* 4H-SiC [P63mc], C on Si's site next to F on C's site, 4H polytype, charge 0, Cs symmetry: DFT (r2SCAN) mean separation of the defect's carbon atom from 3 neighbouring carbon atoms 1.576 Å, F–Si bond length at the defect 1.618 Å, total spin magnetic moment 1 μB